Computed values

Task: estimate the DFT-HSE06 result for tetragonal MgAg2SnS4 [P-42m].
Answer: E_form -0.63 eV atom⁻¹

Q: What does DFT-HSE06 give for monoclinic CaTiGe2O7 [C2] (-1% biaxial strain in the (001) plane)?
A: The calculated minimum direct band gap is 5.077 eV, the E_strained − E_unstrained is 1.695 meV atom⁻¹ and the average of the two in-plane principal stresses (tension taken as positive) is -2.046 GPa.

Q: What does DSH give for rhombohedral SrPdH6 [R-3m] (on the lattice of SrNiH6)?
A: The E_onset (α = 10 μm⁻¹) is 3.558 eV, the reflectance at 589 nm is 17.44 %, the refractive index at a wavelength of 589 nm is 2.434, the extinction coefficient k at 589 nm is 0.000, the refractive index at a wavelength of 193 nm is 1.738 and the extinction coefficient k at 193 nm is 1.280.

Q: What does DFT-HSE06 give for tetragonal Pb4ZnS5 [I4] (on the lattice of Pb4CdS5)?
A: The calculated minimum direct band gap is 1.874 eV and the directionally averaged hole effective mass (harmonic mean) is 0.445 m_e.

Q: What does SOGGA give for monoclinic PdNi6 [C2/m]?
A: The net magnetic moment μ is 0.59 μB/atom.

Q: What does TASK give for tetragonal Ti2Cr [I4/mmm] (+3% biaxial strain in the (001) plane, other dimensions held)?
A: The DOS within ~0.2 eV of EF is 1.494 states/eV per atom and the average vF is 2.548 10⁵ m/s.

Task: estimate the DFT (LDA) result for Y3Fe2Au [P4/mmm] (remark: doubtful: the cell's symmetry or starting geometry may have kept it from a lower structure).
Answer: DOS within ~0.2 eV of EF 1.119 states/eV per atom, degree of spin polarisation around EF -43.75 % and maximum atom-resolved spin moment 1.911 Bohr magnetons

Task: estimate the DFT-r2SCAN result for orthorhombic Ru3Co [Imm2].
Answer: E_form 0.14 eV atom⁻¹